First-principles data

r2SCAN meta-GGA gives a Ga atom (bonded to 4 O; 2.48 Å from the defect) at interstitial H (charge -1; as a hydroxyl; nearest metals Ga at 2.5 Å, Ga at 2.7 Å, In at 2.7 Å, Zn at 2.7 Å and Ga at 2.8 Å) in amorphous InGaZnO$_{4}$ (remark: such values missed their lab check; a learned potential made the glass; it may ionize in a larger cell; metals trap two of the electrons, and in HSE06 such forms are almost never as stable as charge +1; includes a lasting rearrangement of the glass) a quadrupole coupling C_Q of ⁷¹Ga of 18.3 MHz and a field-gradient asymmetry η of 0.78.